First-principles data

* VNbC (P3m1, no. 156), +3% (112̄0) biaxial strain: PBE computed band gap Eg 0.00 eV
* AlMnBi₂O₆ (I4/m, no. 87): LDA volume 10.8 Å³ per atom